Ag2CuAsO4 (P1) was studied in hybrid DFT (HSE06), where its E_f equals -0.7 eV atom⁻¹.
Within DFT (r2SCAN), Ru8Os (I4/mmm) is found to have a volume per atom of 14 Å^3/atom.
Within DFT (r2SCAN), Zr3O2 (R-3c) is found to have a modulus of elasticity in shear of 109 GPa and an elastic modulus (E) of 274 GPa.
CaRhCu (Pnma) was studied in DFT (r2SCAN), where its volume per atom equals 18 Å^3/atom.
Ge4TeS3 (P-1) was studied in r2SCAN+rVV10, where its volume per atom equals 23 Å^3/atom.
V5Ge (Cmmm) was studied in DFT (r2SCAN), where its modulus of elasticity in shear equals 75 GPa and its elastic modulus (E) equals 199 GPa.
Sc6SbSe5 (C2/m) was studied in DFT (r2SCAN), where its color coordinate difference a* − b* equals 20.
Zn3Al2S6 (R3) was studied in DFT (r2SCAN), where its density equals 3.22 g/cc, its energy above the lowest-energy combination of other phases equals 25 meV per atom and its atomisation energy per atom equals 3.76 eV atom⁻¹.
Tl2HgSnTe4 (I-42m) was studied in r2SCAN+rVV10, where its bulk modulus K equals 27 GPa.
The (010) surface of HgCd2Te3 (Cc) was studied in DFT (r2SCAN), where its surface formation energy equals 0.2 J/m^2.
manganese(IV) selenite (Mn(SeO3)2) (P2_1/c) was studied in r2SCAN+U, where its bulk modulus K equals 41 GPa.
Within DFT (r2SCAN), a wurtz-stannite Ag2CdGeS4(110) slab is found to have a surface formation energy of 0.3 J/m^2.
Within DFT (r2SCAN), zirconium thallium carbide MAX phase is found to have an E_f of -0.8 eV atom⁻¹.
a Sm6SbO12(31-42) slab (R-3) was studied in DFT (r2SCAN) (remark: perhaps lowered by a distortion), where its surface formation energy equals 1.1 J/m^2.
Within r2SCAN+rVV10, SrRhAl4 (Pmma) is found to have a density of 4.22 g/cc, an energy above the lowest-energy combination of other phases of 8 meV per atom, an atomisation energy per atom of 4.38 eV atom⁻¹ and a Fermi-level density of states of 0.28 per eV per atom.
ZrMoN2 (Pnma) was studied in DFT (r2SCAN) (remark: without scattering by electrons; metallic, and in good metals electrons carry most of the heat; the lattice part leaves out scattering by electrons, so may be too high), where its phononic thermal conductivity κ_ph parallel to the crystallographic a axis at room temperature from the BTE at the r2SCAN level equals 12.53 W/mK, its b-axis lattice thermal conductivity at room temperature from the Boltzmann transport equation with r2SCAN equals 19.48 W/mK, its κ_L along c at room temperature (r2SCAN-BTE) equals 12.62 W/mK, its isotopically pure average lattice thermal conductivity at room temperature (r2SCAN, BTE) equals 16.47 W/mK and its highest principal lattice thermal conductivity (LTC) at room temperature from an r2SCAN phonon BTE calculation equals 19.48 W/mK.